Simulation summary

| Compound | Symmetry | Case | experimental value | Method | Remark | Result |
|---|---|---|---|---|---|---|
| Ba2HgO3 | R-3m | - | - | r²SCAN | doubtful: two programs disagree under PBEsol | conduction-band effective mass 0.83 m₀ |
| TaHfRu6 | P4/mmm | - | - | GGA-PBEsol | - | mean density of states in a window of roughly ±0.2 eV centred on E$_{F}$ 1.192 states/eV per atom; polycrystalline shear modulus in the Voigt-Reuss-Hill approximation 114.1 GPa; Young's modulus (Voigt–Reuss–Hill average) 301.1 GPa; elastic modulus C$_{11}$ 377.1 GPa; elastic modulus C$_{12}$ 229.7 GPa; elastic modulus C$_{13}$ 227.8 GPa |
| Br$_{4}$Cu$_{2}$KLi | I222, orthorhombic | - | - | GGA-PBEsol | - | hole effective mass (harmonic mean over directions) 0.998 m₀; polycrystalline shear modulus in the Voigt-Reuss-Hill approximation 5.60 GPa; Young's modulus (Voigt–Reuss–Hill average) 14.60 GPa; Poisson's ratio (Voigt–Reuss–Hill average) 0.303; polycrystalline longitudinal elastic wave velocity v$_{l}$ 2.279 km s⁻¹ |
| YAlIn2N4 | P-42m | - | - | optB86b-vdW | - | atomic volume 14.8 Å³/atom |
| BaTi2P2 | I4/mmm | - | - | PET-OMat-S (machine-learned potential) | - | atomic volume 22.3 Å³/atom |
| Na2Ga2SSe3 | C2 | - | - | r2SCAN+D3(BJ) | - | calculated band gap 2.59 eV |
| BiCdF$_{6}$Li | P3, trigonal | - | - | GGA-PBEsol | - | Debye temperature Θ$_{D}$ from the average sound velocity 312.4 K |
| TiTaPtAl5 | Pmm2 | - | - | mBEEF | - | mean density of states in a window of roughly ±0.2 eV centred on E$_{F}$ 0.471 states/eV per atom |
| AgF | P6$_{3}$/mmc, hexagonal | +1.2% biaxial strain in the (0001) plane | - | r²SCAN | - | E$_{strained}$ − E$_{unstrained}$ 0.528 meV per atom; mean in-plane normal stress in the tension-positive convention 0.482 GPa |
| Br$_{2}$Cd | P3m1, trigonal | - | Br2Cd (R-3m): band gap = 4.5 eV | mTASK | - | calculated E$_{g}$^dir 5.166 eV |
| CuMn$_{4}$Pd$_{3}$ | P4/mmm, tetragonal | - | - | HISS | not the ground state | maximum local spin moment 4.553 μB |
| Ba$_{2}$Mg$_{4}$SSe$_{5}$ | C2, monoclinic | - | - | r²SCAN | - | conduction-band effective mass 0.43 m₀ |